Calculations on Co substituting for Ir in Hf2MnIr (space group Fm-3m) (1 in 8) with PBEsol+DMFT yield a largest lasting magnetic moment of any d shell in the paramagnetic regime of 0.613 μB and a max. d-shell μ_inst of 1.751 μB. With hybrid DFT (HSE06), we obtain for tungsten on the molybdenum site in UMoC2 (space group Pnma) (25% W) a density of electronic states g(E) within roughly 0.4 eV on either side of the Fermi level of 0.499 states/eV per atom. With r2SCAN+SOC, we obtain for indium on the silicon site in Ta2Si (ditantalum silicide) (space group I4/mcm) (1 in 8) a substitutional energy of 3.4 eV. Calculations on a neutral missing aluminum atom in Ga3AlSe2S2 (space group P3m1) (32-atom cell) with r2SCAN+D3(BJ) yield a largest atomic spin magnetic moment of 0.075 μB. With SG4, we obtain for a neutral missing indium atom (site 1 of 2) in Pd15AuIn4 (space group P4/mmm) (40-atom cell, from the pure elements) (remark: doubtful: it includes the strain energy of another functional's geometry) a defect formation enthalpy ΔHf of 3.9 eV. With HSE12s, we obtain for the (010) surface of Al5As2Sb3 (space group Cm) (4.2 Å film) an EA of 3.6 eV. Calculations on a (1 1 0) slab of Ti4AlSb (space group C2/m) (13.6 Å film) with DFT (r2SCAN) yield a surface energy γ of 2.1 J m-2. Calculations on Ca3Pd9B2Sn (space group P-3m1) with DFT (r2SCAN) yield a lattice constant a of 5.826 Å and a c-axis lattice parameter of 9.095 Å. With HISS, we obtain for a (1 1 0) slab of Sc2ZnGa (space group Fm-3m) (11.7 Å film) a theoretical Eg of 0.0 eV. Calculations on niobium on the hafnium site in NaLaHf2O6 (space group Imm2) (1 in 8) with PET-OMat-S (machine-learned potential) yield a substitutional energy of 3.1 eV. With HSEsol, we obtain for LiCa3SbO6 (space group R-3c) a theoretical largest gap near EF of 5.337 eV and a theoretical HOMO-LUMO energy gap ΔEHL of 5.337 eV. Calculations on the (001) surface of Cs2HgBr (space group Cmcm) (10.3 Å film) with r2SCAN+SOC (remark: doubtful: it includes the strain energy of another functional's geometry) yield a surface energy γ of 0.2 J m-2. With SevenNet-l3i5+D3(BJ) (machine-learned potential), we obtain for Ag2N2C2SO (space group Pm) (remark: doubtful: the cell and its end members may not have kept one structure) a ΔE_mix vs. P21/m AgNCO and P21/m AgNCS of 27.02 meV atom⁻¹. With DFT (r2SCAN), we obtain for magnesium on the ruthenium site in B2 ruthenium monoaluminide (1 in 32) a density of electronic states g(E) within roughly 0.4 eV on either side of the Fermi level of 0.697 states/eV per atom. With DFT (r2SCAN), we obtain for a neutral manganese-on-cobalt antisite defect in Mn3Co4Al (space group I4/mmm) (32-atom cell) (remark: doubtful: the result may have an error that comes from the set-up or the analysis) a mean outward NN displacement Δr around the defect of 0.036 Å. Calculations on a (1 1 0) slab of Hf4VN4 (space group I4/m) (9.8 Å film) with DFT (r2SCAN) yield a mean nearest-neighbor separation of 2.107 Å, a height difference between the highest and lowest nuclei in the film of 8.634 Å and a smallest interatomic separation of 2.056 Å.